DFT results

Formula & Symmetry & observed & Theory & Result \\
\hline
Li₆NiZn₂Si₃ & Cc & - & r2SCAN, from the optical spectrum & conduction-electron plasma energy 4.69 eV \\
LiSrBi₂ & P4/nmm & - & r2SCAN & ΔHf -0.66 eV/atom \\
SbAsTe₂I₂ & P3m1 & - & r2SCAN+rVV10 & ΔHf -0.18 eV/atom \\
δ-Y2S3 & P21/m & density = 3.91 g/cm³ (monoclinic), cohesive energy = 5.91 eV per atom (heats of formation) & r2SCAN & density 3.80 g/cm3; energy above the convex hull of competing phases 9 meV/atom; crystal binding energy relative to isolated atoms 5.82 eV/atom \\